Simulation summary

Ac2CoCuO6 (C2/m), neutral O monovacancy (site 1 of 2), calculated in a cell of 40 atoms
functional: PBEsol
N(E) within ~0.4 eV of EF: 0.547 states/eV per atom
electron spin polarization in an energy window around EF: -55.88 %
maximum local spin moment: 1.431 μB

Ti2TaFe (P4/mmm)
functional: HSE12s
N(E) within ~0.4 eV of EF: 0.597 states/eV per atom

Sc2ZrAl6 (P6/mmm)
functional: r2SCAN+SOC
N(E) within ~0.4 eV of EF: 0.346 states/eV per atom

Zr4FeCo (I422), neutral Zr monovacancy, calculated in a cell of 24 atoms
functional: LDA
N(E) within ~0.4 eV of EF: 1.131 states/eV per atom

ZrTiIr2Co2Zn2 (P-4m2), Sc incorporated on the Ti sublattice, 1/4 substitution
functional: HSE06
remark: doubtful: the average over energy may be far from the value at the Fermi level itself, and can even change the other way
N(E) within ~0.4 eV of EF: 0.166 states/eV per atom

Si3C2Ge (Pmn21)
functional: vdW-DF3-opt2
N(E) within ~0.4 eV of EF: 0.117 states/eV per atom

Zr2WTiTe8 (P-1), Sc incorporated on the Zr sublattice, 1/6 substitution
functional: r2SCAN+SOC
N(E) within ~0.4 eV of EF: 0.493 states/eV per atom

gamma'-molybdenum monocarbide (P63/mmc), In incorporated on the Mo sublattice (site 1 of 2), 1/16 substitution
functional: optB88-vdW
N(E) within ~0.4 eV of EF: 0.451 states/eV per atom

Ti4GeC2P (P-6m2)
functional: r2SCAN
N(E) within ~0.4 eV of EF: 0.384 states/eV per atom

MoNiCu (P-6m2), neutral antisite Mo on the Ni sublattice, calculated in a cell of 36 atoms
functional: r2SCAN
N(E) within ~0.4 eV of EF: 0.533 states/eV per atom

CrPt6In (P4/mmm)
functional: r2SCAN
N(E) within ~0.4 eV of EF: 0.884 states/eV per atom
electron spin polarization in an energy window around EF: 38.24 %
maximum local spin moment: 3.098 μB

Nb5Si3 (pentaniobium trisilicide) (P63/mcm)
functional: SOGGA
N(E) within ~0.4 eV of EF: 0.714 states/eV per atom

Ti12Al4C7P (P-6m2), two solute atoms far from each other
functional: HSE06
N(E) within ~0.4 eV of EF: 0.238 states/eV per atom

Ba3Ga5 (P63/mmc), neutral Ga monovacancy (4-fold site), calculated in a cell of 32 atoms
functional: PBEsol
N(E) within ~0.4 eV of EF: 0.482 states/eV per atom

Pd7GaAs2 (I4/mmm), neutral native Pd interstitial, calculated in a cell of 30 atoms
functional: MS1
N(E) within ~0.4 eV of EF: 0.370 states/eV per atom

VNi2Al (P4/mmm)
functional: PBEsol
N(E) within ~0.4 eV of EF: 0.891 states/eV per atom